Calculated properties

According to r²SCAN+rVV10, AsH3 on hydroxylated hexagonal La2O3(0001) at 10.0 OH nm⁻² (coverage 0.83 per nm², intact) (remark: one of several forms of this termination; the surface is metastable, as it has a lower form; a bond of the surface opens) has a shortest bond from adsorbate As to surface La of 3.46 angstrom and a largest adsorption-induced change in As-H bond length of 0.007 angstrom.